Simulation summary

K4IF3 in Pm-3m by PBEsol → directionally averaged hole effective mass (harmonic mean) 1.343 m₀, G<sub>VRH</sub> 10.52 GPa, E<sub>Hill</sub> 26.62 GPa, highest Γ-point phonon frequency of the simulation cell 255.1 1/cm, Poisson's ratio (Voigt–Reuss–Hill average) 0.265, polycrystalline longitudinal sound velocity 3.620 km s⁻¹
ordered Sn<sub>0.5</sub>Ge<sub>0.5</sub> in F-43m, -1.6% isotropic strain within the (001) plane by PBE → volume 29.4 A^3/atom
defect chalcopyrite cadmium gallium telluride in I-4 by RPBE → calculated VBM–CBM gap 1.30 eV
ordered Si<sub>0.5</sub>Sn<sub>0.5</sub> in P6<sub>3</sub>mc, +0.75% isotropic strain within the (0001) plane by r²SCAN → ε<sub>⊥</sub> (normal to the (0001) plane) -0.246 %